First-principles data

kononovite (NaMgSO4F) was studied in DFT-r2SCAN, where its c_v at 298 K equals 0.849 J g⁻¹ K⁻¹.
H3O5LiS (space group Pna2_1, No. 33) was studied in DFT-r2SCAN, where its c_v at 298 K equals 1.04 J g⁻¹ K⁻¹.
Within r²SCAN+rVV10, GaAgTeS (space group Cc, No. 9) is found to have a c_v at 298 K of 0.278 J g⁻¹ K⁻¹.
thio-LISICON Li4GeS4 was studied in DFT-r2SCAN, where its c_v at 298 K equals 0.849 J g⁻¹ K⁻¹.
Within DFT-r2SCAN, trirutile Li2GeF6 is found to have a c_v at 298 K of 0.884 J g⁻¹ K⁻¹.
Within r²SCAN+U, MoSrF7 (space group P2_1, No. 4) is found to have a c_v at 298 K of 0.586 J g⁻¹ K⁻¹.
CuGe2P3 (space group Cc, No. 9) was studied in DFT-r2SCAN, where its c_v at 298 K equals 0.433 J g⁻¹ K⁻¹.
Within r²SCAN+rVV10, ordered Mg0.8Cd0.2Se (space group P3m1, No. 156) is found to have a c_v at 298 K of 0.382 J g⁻¹ K⁻¹.